DFT results

Calculations on the elementary step CHCHC* → CHC* + CH* on HfN(100) with mixed Hf/N termination with r2SCAN+rVV10//rev-vdW-DF2 (remark: the same calculation in rev-vdW-DF2 missed its lab check; the program warned about an electronic state) yield an activation barrier from the adsorbed reactant of 1.94 eV.

With optB88-vdW//rev-vdW-DF2, we obtain for the surface reaction CH₃C(CH₃)NC(CH₃)NC(CH₂)CH₂(ads) + O(ads) → CH₃C(CH₂)NC(CH₃)NC(CH₂)CH₂(ads) + OH(ads) on Cu(111) (remark: not checked against measurements) a reaction energy (each species adsorbed separately) of -0.44 eV.